Computed values

Q: What does RPBE//rev-vdW-DF2 give for the reaction HI* → H* + I* on Mo(110) precovered with 2.9 (CH3)3CN per nm² (1.75 nm² cell) (remark: the saddle is mainly another motion than the bond's breaking; the reactant is unbound in this method, so this means little)?
A: The activation barrier relative to the adsorbed reactant is 0.07 eV.

Q: What does RPBE//rev-vdW-DF2 give for the reaction Si2H6* → 2 SiH3* on Si-terminated PtSi(011) (axes b < a < c) precovered with 5.1 F per nm² (lateral cell area: 1.58 nm²) (remark: only an estimate, as no saddle converged)?
A: The reverse barrier height, E_b,rev, from products at infinite separation on the surface is 2.45 eV, the E_TS relative to the gas-phase reactant is 2.80 eV and the coverage-induced shift of the transition-state energy from its clean-surface value, both relative to the gas phase is 1.85 eV.

Task: estimate the PBEsol on rescaled r2SCAN geometries result for the Mg-O pair (Mg on Ru's site and interstitial O) in Ru (P63/mmc) (96-site supercell, 3.91 Å apart, sharing 1 host neighbour, O beside 4 Ru) (remark: not checked against measurements; may not be converged with the k-mesh).
Answer: E_bind (> 0 attractive, < 0 repulsive) 0.026 eV

Task: estimate the ωB97M-V without VV10//ωB97X-D3(BJ) result for gaseous AsH(OiPr)2 (name: diisopropoxyarsine).
Answer: molecular dipole moment 0.54 D

Q: What does r2SCAN+rVV10 give for SiHMe3 adsorbed on Si0.5Ge0.5(100), with OH on each dimer's Si and H on its Ge, on alternate sides of the row (associative (non-dissociative) adsorption at 0.82 nm⁻²) (remark: one random arrangement of the alloy; at best metastable, as a reacted form is lower in r2SCAN+rVV10)?
A: The E_def(surface) is 0.03 eV, the E_def(adsorbate) is 0.01 eV, the interaction energy of the deformed adsorbate and surface is -0.46 eV and the nonlocal vdW term of the adsorption energy is -0.23 eV.

Task: estimate the r2SCAN on HSE06 geometries result for the (Cl_O + Sc_Zr) complex in baddeleyite (O2Zr) (charge -1, spin 1/2, on the O site with 3 Zr at a mean 2.09 Å, about C1 symmetry, nucleus: Zr with 7 O at 2.05 to 2.30 Å, 3.29 Å from the atom with the most spin) (remark: not checked against measurements).
Answer: e²qQ/h (⁹¹Zr) -21.1 MHz

Q: What does PBEsol on r2SCAN geometries give for Mg on V's site in V2AlC (P63/mmc) (remark: not checked against measurements)?
A: The dissolution energy of Mg with elemental bulk Mg and V as reference states is 2.26 eV.

Task: estimate the r2SCAN ΔSCF result for an O atom (bonded to 1 H at 0.98 Å, 1 Ti at 2.18 Å and 2 Zr at 2.32 to 2.50 Å; bonded to the added H; 2.0 Å into the amorphous ZrO2 from the electrode's outer plane) at interstitial H (2.0 Å into the amorphous ZrO2 from the electrode's outer plane) in a stack of amorphous ZrO2 layer between (001)-oriented TiN electrodes with an additional 5.2 oxygen atoms per square nanometre (remark: atoms' shifts narrowly missed their lab check; one small model of the interface).
Answer: O 1s core-level shift (CLS) referenced to the same atom in the defect-free cell 1.87 eV

Q: What does HSE06 (relaxed in HSE06) give for substitutional F on the O site in amorphous In-Ga-O (In:Ga = 1:1) (site: O, original bonds: O–Ga 1.84 Å, O–Ga 1.84 Å, O–In 2.18 Å) (remark: a learned potential made the glass; not checked against measurements; one site in one model; includes a lasting rearrangement of the glass)?
A: The Fermi level, counted upwards from the conduction band minimum, at which the ion takes two electrons and parts into a neutral O vacancy and a distant ion (charge +1) is 0.59 eV.

Task: estimate the r2SCAN+rVV10 on rescaled r2SCAN geometries result for I diffusing interstitially in AlN2Ti (#141) (at the energy minimum I displaces one N atom and sits on its lattice site) (remark: not checked against measurements; the small cell strains the interstitial, raising its energy; the small cell strains the saddle, raising its energy; a lower path may have been missed; reaching this path from the most stable site may cost more).
Answer: migration barrier for 3D diffusion without ZPE correction 4.29 eV and 3D diffusion barrier with r2SCAN zero-point correction 4.28 eV

Q: What does HSE06 ΔSCF on r2SCAN+rVV10 geometries give for a surface Si atom (bonded to 4 N, and to O of the adsorbate; 1.5 Å below the adsorbate-free surface's top heavy atom) beside reacted acetic acid (split into C2H3O2 (on Si) and H (on N)) on amorphous Si3N4 surface bearing 4.3 F nm⁻² and 4.3 NH nm⁻² (coverage = 0.86/nm2) (remark: its lab check passed, but had no case like this; one small patch, and a learned potential made the glass; the surface is metastable, as it has a lower form; other products may be lower)?
A: The Si 2p3/2 core-level binding energy (CLBE, from the surface's pre-adsorption vacuum level, aligned to one measured peak) is 107.49 eV and the binding energy offset of the silicon 2p3/2 photoemission peak from the substrate's own peak is 0.40 eV.

Task: estimate the LAK on r2SCAN geometries result for an In atom (bonded to 5 O; 3.28 Å from the defect) at interstitial H (charge -1; as H on metal; nearest metals Zn at 1.6 Å, In at 2.0 Å, In at 3.3 Å, In at 3.3 Å and Zn at 3.4 Å) in In-Ga-Zn oxide (amorphous, 5:1:6 metal atomic ratio) (remark: such values missed their lab check, which had only other elements; a learned potential made the glass; usually not the lowest form at this charge; the sign means little, as η is near 1).
Answer: ¹¹⁵In NQCC (C_Q) -234 MHz

Q: What does PBEsol ΔSCF on r2SCAN+rVV10 geometries give for a surface Si atom (bonded to Si and Ti, and to N and Co of the adsorbate; 0.3 Å above the adsorbate-free surface's top heavy atom) beside reacted Co(CO)3(NO) (split into C3CoO3 (on Si and Ti), N (on Si and Ti) and O (on Si and Ti)) on pristine C54 TiSi2(001) (coverage = 0.64/nm2) (remark: its lab check passed, but had no case like this; the thin slab distorts; the surface is metastable, as it has a lower form; other products may be lower)?
A: The Si 2p3/2 BE (vs. E_F, one-point calibration to experiment) is 100.25 eV and the binding energy offset of the silicon 2p3/2 photoemission peak from the substrate's own peak is 1.09 eV.

Task: estimate the r²SCAN result for the (O_P + Si_In) complex in InP (charge 0, Cs symmetry, local vibrational mode: the 3rd highest of 8).
Answer: wave number within the harmonic approximation 401 cm^-1, harmonic mode frequency ω (64-site supercell, Brillouin zone sampled at one point) 399 cm^-1, harmonic vibrational frequency with ¹⁸O substituted for ¹⁶O at the defect O atom 400 cm^-1 and harmonic LVM frequency ω with ³⁰Si instead of ²⁸Si as the defect Si atom 395 cm^-1

Task: estimate the ωB97X-D3(BJ) result for the gas-phase CpH elimination InCp + N2H4 → In(NH2NH) + HCp.
Answer: In–C bond distance (reacting bond, first reactant) 2.59 Å, Mayer bond order (MBO) of the reactive In–C bond in the first reactant 1.35, atomic charge of In in the first reactant from Hirshfeld population analysis 0.23 e, reacting H-N bond distance in reactant 2 1.02 Å and MBO(H–N) for the reacting bond in the second reactant 0.99

Task: estimate the r²SCAN result for the (As_Ge + V_Ge) complex in Ge (lowest formation energy configuration for each q).
Answer: relaxation volume in charge state 0 -16.3 Å3, (dE_f/dε_∥)_min over orientations, (001) biaxial strain, tension positive, q = 0 68 meV/%, maximum dE_f/dε over defect orientations for biaxial tensile strain in the (001) plane, charge state 0 148 meV/%, minimum ∂E_form/∂ε over orientations, uniaxial tension along [110] with lateral relaxation, charge state 0 -2 meV/% and dE_f/dε for uniaxial stress ∥ [110] (ε > 0 in tension, q = 0, max. over orientations) 148 meV/%